| compound | space group | theory | maximum thickness-shear electromechanical coupling coefficient k² [%] | maximum effective transverse piezoelectric coefficient e_31,f [C/m²] | highest figure of merit for piezoelectric energy harvesting [GPa] |
|---|---|---|---|---|---|
| CsDySiS₄ | P2₁2₁2₁ | r2SCAN+rVV10 and r2SCAN | 0.0 | 0.04 | 0.02 |
| ordered ZnSe₀.₂₅S₀.₇₅ | R3m | r²SCAN | 0.2 | 0.09 | 0.1 |
| Cu₂AlBSe₄ | I4̄ | r²SCAN | 0.2 | 0.14 | 0.2 |
| ZnBeTe₂ | Cm | r2SCAN+rVV10 and r2SCAN | 0.3 | 0.10 | 0.13 |
| Al₂Te₅ | Cmc2₁ | r2SCAN+rVV10 and r2SCAN | 18.8 | 1.09 | 3.1 |
| Ca₃GeS₄ | Pmm2 | r²SCAN | 6.7 | 1.30 | 3.9 |
| CuAuIn₂S₄ | Fmm2 | r²SCAN | 3.7 | 0.26 | 0.66 |
| BiS2 | P21 | r2SCAN+rVV10 and r2SCAN | 0.5 | 0.15 | 0.1 |
| Mg2CdZn2Te5 | I-4m2 | r2SCAN+rVV10 and r2SCAN | 0.4 | 0.08 | 0.1 |
| Au₃P₁₁ | Cm | r²SCAN | 0.7 | 0.20 | 0.29 |
| Ca₄HoO(BO₃)₃ | Cm | r²SCAN | 6.6 | 0.76 | 6.0 |
| orthorhombic AgAlO₂ | - | r²SCAN | 6.5 | 0.71 | 7.1 |